Calculated properties

Task: estimate the DFT (r2SCAN) result for nitrogen on the oxygen site near the interface of a-Al$_2$O$_3$ on a-In$_3$GaZn$_2$O$_8$ (depth in a-In$_3$GaZn$_2$O$_8$ = 0.1 Å, relative to interface 1) (remark: one site in one model; one charge is only metastable; the glass itself may hold the carrier; includes a wider rearrangement of the stack; its depth differs with its charge; the same calculation in HSE06 missed its lab check).
Answer: Fermi level above the amorphous In$_3$GaZn$_2$O$_8$ VBM at which charge states +2 and +1 have equal formation energy 1.44 eV

Task: estimate the DFT (r2SCAN) result for interstitial O near the interface of amorphous HfO2 on amorphous In3GaZn2O8 (1.4 Å into the amorphous HfO2 from interface 2, bonded to 2 Hf + 1 O at charge 0, bonded to 2 Hf + 1 Zn at charge -2) (remark: one site in one model; one charge is only metastable; the defect moves or rebonds away from this site; not converged with the cell's size; the same calculation in HSE06 missed its lab check).
Answer: Fermi level above the amorphous In$_3$GaZn$_2$O$_8$ VBM at which charge states 0 and -1 have equal formation energy 1.45 eV